First-principles data

Ta$_6$RhTe (Cmcm) was studied in GGA-PBEsol, where its density equals 14.58 g/cm³, its energy above competing phases equals 150 meV/atom and its states at Fermi level equals 0.88 per eV per atom. Within r2SCAN meta-GGA, the (100) Hf$_6$TiN$_8$ surface (Fm-3m) (remark: on the Hf2TiN4 side of (100), next to Hf and N) is found to have a barrier to splitting gaseous H2 in r2SCAN of 0.2 eV, a barrier to splitting adsorbed H2 in r2SCAN of 0.38 eV, a transition-state energy for splitting H2 in r2SCAN of 0.20 eV and an energy of H2's fragments side by side in r2SCAN of -0.45 eV. KAcSiO$_4$ (Pnma) was studied in r2SCAN meta-GGA, where its volume equals 14.7 Å³/atom. Al$_{20}$AsN$_{19}$ (Pm) was studied in HSE06 hybrid DFT, where its computed band gap with spin-orbit coupling equals 0.79 eV. Within r2SCAN meta-GGA, MgNbO$_3$ (P-3c1) is found to have a shear modulus of 103 GPa and a Young's modulus of 260 GPa. Ac3Cu4Si4 (Immm) was studied in r2SCAN meta-GGA, where its energy above competing phases equals -3 meV/atom and its cohesive energy equals 4.64 eV/atom. Mn2Co5Ir9 (P-6m2) was studied in r2SCAN meta-GGA, where its bulk modulus equals 256 GPa. The (112) surface of PdIr2O6 (P42/mnm) was studied in r2SCAN meta-GGA, where its work function equals 6.24 eV. Ni$_2$GaAl (P4/mmm) was studied in r2SCAN meta-GGA, where its shear modulus equals 68 GPa and its Young's modulus equals 182 GPa. Within r2SCAN meta-GGA, KTi₉NbGa₂₆O₅ (I4mm) is found to have a density of 6.55 g/cm³, an energy above competing phases of 76 meV/atom, a cohesive energy of 4.11 eV/atom and a states at Fermi level of 0.27 per eV per atom. Ga$_4$Sb$_3$As (I-42m) was studied in derived from HSE06, and from the study of doping limits (r2SCAN+rVV10, against HSE06's band edges), where its span between the two doping limits equals 1.97 eV. Ta$_3$Pt$_3$WSe$_6$S$_8$ (P312) was studied in r2SCAN meta-GGA, where its volume equals 22.3 Å³/atom.